Simulation summary

the gas-phase ion-pair formation e⁻ + ScCp2H → ScCp2⁺ + H⁻ + e⁻ was studied in B2GP-PLYP-D3(BJ)//ωB97X-D3(BJ) (remark: not checked against measurements), where its thermochemical threshold energy at 0 K equals 7.45 eV. Within ωB97M-V//ωB97X-D3(BJ), the gas-phase dissociative ionization e⁻ + MgPh2 → MgPh⁺ + Ph + 2 e⁻ (remark: not checked against measurements) is found to have a thermochemical threshold energy at 0 K of 9.68 eV. the gas-phase dissociative ionization e⁻ + PdF(hfac) → Pd(hfac)⁺ + F + 2 e⁻ (hfac: hexafluoroacetylacetonato) was studied in ωB97M-V//ωB97X-D3(BJ) (remark: not checked against measurements), where its thermochemical threshold energy at 0 K equals 11.99 eV. the gas-phase ion-pair formation e⁻ + Hf(NMe2)3(SMe) → Hf(NMe2)2(SMe)⁺ + NMe2⁻ + e⁻ was studied in B2GP-PLYP-D3(BJ)//ωB97X-D3(BJ) (remark: not checked against measurements), where its thermochemical threshold energy at 0 K equals 9.34 eV. Within r2SCAN-D4//ωB97X-D3(BJ), the gas-phase ion-pair formation e⁻ + NbCl4(NHtBu) → NbCl4⁻ + NHtBu⁺ (rearranged) + e⁻ (remark: not checked against measurements) is found to have a thermochemical threshold energy at 0 K of 5.26 eV. Within ωB97M-V//ωB97X-D3(BJ), the gas-phase ion-pair formation e⁻ + Y(NH2)(NMe2)2 → Y(NH2)(NMe2)⁺ + NMe2⁻ + e⁻ (remark: not checked against measurements) is found to have a thermochemical threshold energy at 0 K of 8.38 eV. the gas-phase dissociative ionization e⁻ + CoH(iPr-amd) → CoH⁺ + iPr-amd + 2 e⁻ (iPr-amd: N,N'-diisopropylacetamidinato) was studied in PBE0-D3(BJ)//ωB97X-D3(BJ) (remark: not checked against measurements), where its thermochemical threshold energy at 0 K equals 11.52 eV. Within PBE0-D3(BJ)//ωB97X-D3(BJ), the process AsCl<sub>2</sub>(NiPr<sub>2</sub>)(g) + e⁻ → AsCl<sub>2</sub>(g) + NiPr<sub>2</sub>⁺(g, rearranged) + 2e⁻ (remark: not checked against measurements) is found to have a thermochemical threshold energy at 0 K of 7.09 eV. the gas-phase ion-pair formation e⁻ + SbMe2(NiPr2) → SbMe(NiPr2)⁺ + CH3⁻ + e⁻ was studied in r2SCAN-D4//ωB97X-D3(BJ) (remark: not checked against measurements), where its thermochemical threshold energy at 0 K equals 8.48 eV. Within ωB97M-V//ωB97X-D3(BJ), the gas-phase ion-pair formation e⁻ + Ir(NMe2)3 → Ir(NMe2)2⁻ + NMe2⁺ (rearranged) + e⁻ (remark: not checked against measurements) is found to have a thermochemical threshold energy at 0 K of 7.61 eV. Within CCSD(T)//ωB97X-D3(BJ), the gas-phase dissociative electron attachment e⁻ + SbMe2Ph → SbMePh⁻ + CH3 (remark: not checked against measurements) is found to have a thermochemical threshold energy at 0 K of 1.16 eV. dissociative electron attachment to gas-phase Cr(C<sub>6</sub>H<sub>6</sub>) giving Cr⁻ + C<sub>6</sub>H<sub>6</sub> was studied in PBE0-D3(BJ)//ωB97X-D3(BJ) (remark: not checked against measurements), where its thermochemical threshold energy at 0 K equals -0.12 eV. the gas-phase dissociative ionization e⁻ + CoCp(PMe3) → CoCp + PMe3⁺ + 2 e⁻ was studied in ωB97M-V//ωB97X-D3(BJ) (remark: not checked against measurements), where its thermochemical threshold energy at 0 K equals 9.65 eV. the gas-phase dissociative ionization e⁻ + SeCl(NHtBu) → SeCl⁺ + NHtBu + 2 e⁻ was studied in r2SCAN-D4//ωB97X-D3(BJ) (remark: not checked against measurements), where its thermochemical threshold energy at 0 K equals 11.66 eV. the gas-phase ion-pair formation e⁻ + YPhCl2 → YCl2⁺ + Ph⁻ + e⁻ was studied in PBE0-D3(BJ)//ωB97X-D3(BJ) (remark: not checked against measurements), where its thermochemical threshold energy at 0 K equals 8.98 eV. the reaction WF<sub>4</sub>(OH)(g) + e⁻ → WF<sub>4</sub>⁻(g) + OH(g) was studied in CCSD(T)//ωB97X-D3(BJ) (remark: not checked against measurements), where its thermochemical threshold energy at 0 K equals 1.85 eV. the gas-phase dissociative ionization e⁻ + C5Me5H → C9H13⁺ (SMILES CC1=C(C)C(C)=C(C)[CH]1) + CH3 + 2 e⁻ (parent molecule: pentamethylcyclopentadiene) was studied in CCSD(T)//ωB97X-D3(BJ) (remark: a ground state's spin is unsure), where its thermochemical threshold energy at 0 K equals 10.20 eV. Within CCSD(T)//ωB97X-D3(BJ), the gas-phase dissociative ionization e⁻ + BMe2(Me-amd) → BMe2 + Me-amd⁺ (rearranged) + 2 e⁻ (Me-amd: N,N'-dimethylacetamidinato) (remark: not checked against measurements) is found to have a thermochemical threshold energy at 0 K of 13.40 eV. the gas-phase dissociative ionization e⁻ + MoO2(NEtMe) → MoO(NEtMe) + O⁺ + 2 e⁻ was studied in CCSD(T)//ωB97X-D3(BJ) (remark: not checked against measurements; a large triples correction), where its thermochemical threshold energy at 0 K equals 20.25 eV. Within CCSD(T)//ωB97X-D3(BJ), the gas-phase dissociative electron attachment e⁻ + SiMe3(tBu) → SiMe2(tBu)⁻ + CH3 (remark: not checked against measurements) is found to have a thermochemical threshold energy at 0 K of 2.88 eV. the gas-phase dissociative ionization e⁻ + Ti(CH2tBu)Cl3 → Ti(CH2tBu)Cl2⁺ (rearranged) + Cl + 2 e⁻ was studied in PBE0-D3(BJ)//ωB97X-D3(BJ) (remark: not checked against measurements), where its thermochemical threshold energy at 0 K equals 11.12 eV. Within B2GP-PLYP-D3(BJ)//ωB97X-D3(BJ), the gas-phase ion-pair formation e⁻ + TeH(SMe) → TeH⁻ + SMe⁺ (rearranged) + e⁻ (remark: not checked against measurements) is found to have a thermochemical threshold energy at 0 K of 7.99 eV. the gas-phase ion-pair formation e⁻ + Me2S2 → SMe⁺ (rearranged) + SMe⁻ + e⁻ (parent molecule: dimethyl disulfide) was studied in r2SCAN-D4//ωB97X-D3(BJ) (remark: not checked against measurements), where its thermochemical threshold energy at 0 K equals 8.92 eV. Within CCSD(T)//ωB97X-D3(BJ), the gas-phase dissociative ionization e⁻ + Sc(NHMe)3 → Sc(NHMe)2⁺ + NHMe + 2 e⁻ (remark: not checked against measurements) is found to have a thermochemical threshold energy at 0 K of 9.68 eV.